Computed values

r2SCAN+rVV10 with HSE06 band edges predicts that orthorhombic SrZrO3(010) deposited on V2Se9(110) has a band offset VBM(SrZrO3) − VBM(V2Se9) of -2.01 eV and a band offset CBM(SrZrO3) − CBM(V2Se9) of 1.76 eV.
r2SCAN+rVV10 predicts that a BeF2(10-10)/Ge2ON2(010) stack has a separation work of 1.79 J/m², a minimum interfacial distance of 1.68 angstrom and an interfacial dipole of 0.672 eV.